Computed values

Calculations on C_O-H complex near the a-SiO2/a-InGaZnO4 interface (2.2 Å into the amorphous InGaZnO4 from interface 2) with HSE06 (remark: one site in one model; shallow levels aren't counted; the passivant doesn't stay bonded at the defect; includes a wider rearrangement of the stack) yield a stable charge across the gap of amorphous InGaZnO4 of 7 e.